Computed values

HISS predicts that the (110) facet of Cs2Ni3S4 (Fmmm, orthorhombic) (7.6 Å thick layer) has a calculated band gap E_g of 0.7 eV.
PET-OMat-S (machine-learned potential) gives the (101) facet of Co2Ni3 (I4/mmm, tetragonal) (9.7 Å thick layer) a specific surface energy of 2.4 J m-2.
GW (G₀W₀@HSE06) predicts that Mg2PbSiP4 (I-4) has a calculated band gap E_g of 1.9 eV.
DFT-r2SCAN gives Ta4WRu3 (I4/mmm, tetragonal) a density of electronic states g(E) within roughly 0.4 eV on either side of the Fermi level of 0.813 states/eV per atom.